First-principles data

## CoO (No. 194)
r2SCAN+U results
maximal altermagnetic spin-splitting energy: 0.86 eV
average altermagnetic spin splitting: 0.080 eV
energy by which the lowest altermagnetic ordering is favored over its best non-AM competitor: 25.3 meV per magnetic atom

## Mn2BrCl3 (No. 4)
r2SCAN+U results
maximal altermagnetic spin-splitting energy: 0.36 eV
average altermagnetic spin splitting: 0.071 eV
energy by which the lowest altermagnetic ordering is favored over its best non-AM competitor: 7.6 meV per magnetic atom

## VF4 (No. 14)
r2SCAN+U results
maximal altermagnetic spin-splitting energy: 0.03 eV
average altermagnetic spin splitting: 0.012 eV
energy by which the lowest altermagnetic ordering is favored over its best non-AM competitor: 0.0 meV per magnetic atom

## TiRuO4 (No. 88)
r2SCAN+U results
maximal altermagnetic spin-splitting energy: 0.46 eV
average altermagnetic spin splitting: 0.101 eV
energy by which the lowest altermagnetic ordering is favored over its best non-AM competitor: 64.2 meV per magnetic atom

## Li2ReO3 (No. 167)
r2SCAN results
maximal altermagnetic spin-splitting energy: 0.23 eV
average altermagnetic spin splitting: 0.038 eV
energy by which the lowest altermagnetic ordering is favored over its best non-AM competitor: 82.6 meV per magnetic atom

## CrClF2 (No. 141)
r2SCAN+U results
maximal altermagnetic spin-splitting energy: 0.31 eV
average altermagnetic spin splitting: 0.074 eV
energy by which the lowest altermagnetic ordering is favored over its best non-AM competitor: 9.1 meV per magnetic atom

## Rb2CoF5 (No. 123)
r2SCAN+U results
maximal altermagnetic spin-splitting energy: 0.05 eV
average altermagnetic spin splitting: 0.003 eV
energy by which the lowest altermagnetic ordering is favored over its best non-AM competitor: 0.2 meV per magnetic atom

## ZnMn2Cl6 (No. 136)
r2SCAN+U results
maximal altermagnetic spin-splitting energy: 0.59 eV
average altermagnetic spin splitting: 0.087 eV
energy by which the lowest altermagnetic ordering is favored over its best non-AM competitor: 0.7 meV per magnetic atom